Ni<sub>3</sub>B (Pnma, orthorhombic), r2SCAN structure, axes c < a < b by LAK + Boltzmann transport with a constant mean free path (remark: not checked against measurements) -> transverse orbital magnetoresistance Δρ/ρ (averaged over three axes, with field times mean free path at 100 T nm) 2.0 %, transverse orbital magnetoresistance Δρ/ρ (averaged over three axes, with field times mean free path at 1000 T nm) 40 %, longitudinal orbital magnetoresistance Δρ/ρ (averaged over three axes, with field times mean free path at 100 T nm) 1.1 %, longitudinal orbital magnetoresistance Δρ/ρ (averaged over three axes, with field times mean free path at 1000 T nm) 21 %
SiHCl(ads) → SiH(ads) + Cl(ads) on the Mo(321) surface by r2SCAN+rVV10//rev-vdW-DF2 (remark: the same calculation in rev-vdW-DF2 missed its lab check) -> activation barrier from the adsorbed reactant 0.06 eV
O<sub>2</sub> molecule at an interstitial site in amorphous InGaZnO with an In:Ga:Zn ratio of 1:3:6, at a site beside a void where it rests at charge 0 as a triplet O2 molecule, with O bonded to no metal, and O bonded to no metal, Fermi level at the conduction band minimum, against O2 gas by HSE06 (relaxed in HSE06) (remark: a learned potential made the glass; not checked against measurements, and a related check on crystals missed; without dispersion; one site in one model) -> formation energy (charge 0) 0.14 eV, formation energy (charge -1) -0.46 eV, formation energy (charge -2) -1.07 eV
a-In<sub>2</sub>O<sub>3</sub>, O atom (bonded to 3 In; 2.63 Å from the defect) at an O vacancy (charge +2; the missing O was bonded to 4 In; nearest metals In at 2.2 Å, In at 2.3 Å, In at 2.3 Å, In at 2.7 Å and In at 3.6 Å) by DFT-r2SCAN (remark: not checked against measurements; a learned potential made the glass; includes a lasting rearrangement of the glass; without the cell's charged background, about 0.2 eV higher per unit of positive charge; with the core hole its sign may differ) -> initial-state O 1s binding-energy shift (relative to its element's mean in the defect-free film) -0.07 eV, initial-state O 1s binding-energy shift (relative to the same atom without the defect) -0.06 eV
reaction [Ru(C<sub>3</sub>H<sub>4</sub>N<sub>2</sub>)(H<sub>2</sub>O)<sub>5</sub>]³⁺ + C<sub>3</sub>H<sub>4</sub>N<sub>2</sub> ⇌ [Ru(C<sub>3</sub>H<sub>4</sub>N<sub>2</sub>)<sub>2</sub>(H<sub>2</sub>O)<sub>4</sub>]³⁺ + H<sub>2</sub>O in aqueous solution, ligand, in any protonation state: pyrazole by ωB97M-V/SMD//B3LYP-D4 with no outer waters (remark: this method missed its lab check; the method's mean absolute error on like measurements is 8.1 log units) -> log10 of the binding constant at 25 °C 7.8, standard Gibbs energy of reaction at 25 °C -44.3 kJ/mol
TiSi2 (Fddd), free-standing 0.41 nm thick (010) film, with a the shortest axis and c the longest, 6 atomic layers, both faces Si-terminated and cut 0.72 Å above the next Ti layer, 300 K, current along [10-1] by DFT-r2SCAN (remark: not checked against measurements; partly reconstructed from the ideal cut; very sensitive to the Fermi level) -> ballistic conductance per width 1.27 G₀/nm, ballistic conductance per cross-sectional area 0.239 ×10¹⁵ S/m², ratio to the bulk's ballistic conductance per area 0.411, ratio to the bulk's conductivity (at the same constant relaxation time) 0.172
the gas-phase dissociative ionization e⁻ + PF3 → PF2 + F⁺ + 2 e⁻ by CCSD(T)//ωB97X-D3(BJ) (remark: not checked against measurements) -> thermochemical threshold energy at 0 K 22.97 eV
Si impurity replacing Zr at the 180° DW on (100) in the polar o-phase (Pca2_1) of ZrO<sub>2</sub>, with the tetragonal pattern reversed and the polar layers in register, charge 0, defect at (0, 0, 0) of the non-polar parent's cell, one defect per 51 Å² of wall, wall moving with oxygen crossing the cation plane by PBEsol on r2SCAN+rVV10 geometries (remark: not checked against measurements) -> barrier for the same area of wall without the defect 0.086 eV
O-terminated TiN(111) with 1 ML O on the sites of the next N layer and H on 1/3 of the O atoms, reaction OH* + AcOH → OAc* + H2O (AcOH = acetic acid), 0.93 nm² cell, gas at 10 Pa by transition-state theory on rev-vdW-DF2//r2SCAN+rVV10 (remark: this method missed its lab check on sticking probabilities; a lower path may exist; the saddle may be that of another motion) -> Arrhenius activation energy of the reaction from the adsorbed state (250 °C) 2.58 eV, log10 of the rate constant of the reaction from the adsorbed state in s⁻¹ (250 °C) -12.6, log10 of the reverse rate constant in s⁻¹ (250 °C) -10.1, log10 of the reaction probability per collision (250 °C) -22.0
magnesium- and zirconium-codoped wurtzite GaN, with 8.33% and 8.33% of cation sites occupied, respectively, (0001) film at 0% biaxial strain, one quasi-random Ga40Mg4Zr4N48 cell by DFT-r2SCAN (remark: not checked against measurements) -> longitudinal sound speed along c at open circuit 7.60 km/s
dissociation of MoO<sub>2</sub>(OH)<sub>2</sub> into MoO(OH)<sub>2</sub> and O in the gas phase by CCSD(T)//ωB97X-D3(BJ) (remark: not checked against measurements; some of this molecule's thresholds have a large triples correction; a ground state's spin is unsure) -> bond dissociation energy at 0 K 6.63 eV
3C-SiC:B (F-43m, [B] = 1.8×10²¹ cm⁻³, 3.7% of Si sites), periodic array of neutral dopants, at the undoped r2SCAN lattice, no spin-orbit coupling by DFT-r2SCAN (remark: not checked against measurements) -> Fermi level below the valence band edge 0.197 eV, Fermi level below the conduction band edge 1.886 eV